Mo1 P4 Re1 Ta2 in Pmm2 by r2SCAN → ΔE_f -0.68 eV/atom
AlB2-type ThNi2 by LDA → ΔE_f -0.41 eV/atom